SnFeF6 in P-1, #2 | r2SCAN+U | density: 4.36 g/cm³ | energy above competing phases: -55 meV/atom
Ni5Fe4Ge3 in P4/mmm, #123 | DFT-r2SCAN | density: 8.72 g/cm³ | energy above competing phases: 39 meV/atom | cohesive energy: 4.61 eV/atom | states at Fermi level: 0.62 per eV per atom
K5Mo11O31 in Pm | r2SCAN+U (remark: the magnetic order is undecided) | largest atomic moment: 0.86 μB | magnetisation: 0.11 T | size of the spin polarisation at Fermi level: 26 %
BiAgSr in P63/mmc, #194 | DFT-r2SCAN | bulk modulus: 41 GPa
Mo2FeMgO8 in C2/m, #12 | r2SCAN+U | volume: 12.8 Å³ per atom
Tl2PdCl4 in P4/mmm, start: r²SCAN | GW (G0W0 from r2SCAN) | computed band gap: 2.80 eV
inverse spinel Fe2CuO4 in Imma, #74 | DFT-r2SCAN | density: 5.42 g/cm³ | energy above competing phases: 25 meV/atom | cohesive energy: 4.91 eV/atom [measured: Fe2CuO4 (phase not stated): density 5.42 g/cm³ (X-ray density)]
CeK3F6 in P21/c, #14 | r2SCAN+U | density: 3.15 g/cm³ | energy above competing phases: 43 meV/atom
SnPtFe in Amm2, #38 | DFT-PBE | largest atomic moment: 2.87 μB | size of the spin polarisation at Fermi level: 49 %
WScF6 in P4/m, #83 | DFT-r2SCAN | volume: 16.4 Å³ per atom
OsCs2F6 in P-3m1, #164 | r2SCAN+rVV10 | volume: 18.0 Å³ per atom
Pt3Ni2Li4Ge in R-3m, #166 | DFT-r2SCAN | bulk modulus: 126 GPa